Formula & Case & Theory & Remark & Result \\
\hline
C-type Y2O3 & nearest-neighbor Ca_{Y}–N_{O} pair, charge -1, spin 1/2, on the Y site with 6 O at a mean 2.28 Å, about C1 symmetry, nucleus: Y with 5 O at 2.25 to 2.37 Å and 1 N at 2.30 Å, 2.3 Å from the atom with the most spin & DD-PBE0 on HSE06 geometries & - & net spin on the atom (in its Voronoi cell) -0.002 electrons \\
P-site-doped InP (F-43m) with 3.1×10²⁰ Sb atoms per cm³ (1.56% of that sublattice) & neutral dopants in a periodic supercell, lattice constants fixed at the undoped r2SCAN+rVV10 values, without SOC & r²SCAN & not checked against measurements & shift of the valence band edge on doping (aligned at the host's cores) 0.039 eV; spectral weight kept by the valence band edge 95 %; share of the valence band edge on Sb 5.4 %; shift of the conduction band edge on doping (aligned at the host's cores) 0.017 eV; spectral weight kept by the conduction band edge 99 %; share of the conduction band edge on Sb 0.4 % \\